First-principles data

amorphous phase of InGaZnO4 (270 K/ps quench), Zn atom (bonded to 4 O; 3.75 Å from the defect) at an O vacancy holding two H (charge +2; as one H on metal and a hydroxyl; the missing O was bonded to 2 In and 1 Ga; nearest metals Ga at 1.8 Å, In at 2.4 Å, Zn at 2.9 Å, In at 3.0 Å and In at 3.7 Å) / r2SCAN (remark: not checked against measurements; a learned potential made the glass; without the cell's charged background, about 0.2 eV higher per unit of positive charge; with the core hole its sign may differ) / initial-state contribution to the Zn 1s binding energy shift from the average over Zn atoms in the defect-free film: 0.29 eV / ΔEB(Zn 1s, initial state) with respect to the same site in the defect-free cell: -0.05 eV
amorphous Ga-Zn-O with Ga:Zn = 1:2, Zn atom (bonded to 4 O; 3.86 Å from the defect) at an O vacancy (charge +2; the missing O was bonded to 1 Ga and 2 Zn; nearest metals Zn at 2.5 Å, Zn at 2.5 Å, Ga at 2.9 Å, Ga at 3.1 Å and Ga at 3.4 Å) / r2SCAN (remark: not checked against measurements; a learned potential made the glass; includes a lasting rearrangement of the glass; without the cell's charged background, about 0.2 eV higher per unit of positive charge; with the core hole its sign may differ) / initial-state contribution to the Zn 1s binding energy shift from the average over Zn atoms in the defect-free film: -0.15 eV / ΔEB(Zn 1s, initial state) with respect to the same site in the defect-free cell: -0.20 eV
non-crystalline In–Ga–Zn oxide with [In]:[Ga]:[Zn] = 2:1:2, Zn atom (with a share of the trapped electrons; neighbours O at 1.98 and 2.07 Å; nearest metal Zn at 2.41 Å; 2.55 Å from the defect) at an O vacancy holding one H (charge -1; as H on metal; the missing O was bonded to 2 In and 2 Zn; nearest metals In at 2.2 Å, In at 2.2 Å, Zn at 2.5 Å, Zn at 2.9 Å and Zn at 3.0 Å) / r2SCAN (remark: not checked against measurements; a learned potential made the glass; it may ionize in a larger cell; metals trap two of the electrons, and in HSE06 such forms are almost never as stable as charge +1; includes a lasting rearrangement of the glass; without the cell's charged background, about 0.2 eV higher per unit of positive charge; with the core hole its sign may differ) / initial-state contribution to the Zn 1s binding energy shift from the average over Zn atoms in the defect-free film: 1.18 eV / ΔEB(Zn 1s, initial state) with respect to the same site in the defect-free cell: 0.71 eV
amorphous In-Ga-Zn oxide (In:Ga:Zn = 5:1:6), Zn atom (neighbours O at 2.00, 2.00, 2.02, 2.05 and 2.44 Å; nearest metal Zn at 2.90 Å; 2.25 Å from the defect) at an O vacancy (charge +2; the missing O was bonded to 2 In and 2 Zn; nearest metals Zn at 2.3 Å, In at 2.4 Å, Zn at 2.5 Å, In at 2.6 Å and Zn at 3.0 Å) / r2SCAN (remark: not checked against measurements; a learned potential made the glass; without the cell's charged background, about 0.2 eV higher per unit of positive charge; with the core hole its sign may differ) / initial-state contribution to the Zn 1s binding energy shift from the average over Zn atoms in the defect-free film: 0.37 eV / ΔEB(Zn 1s, initial state) with respect to the same site in the defect-free cell: 0.75 eV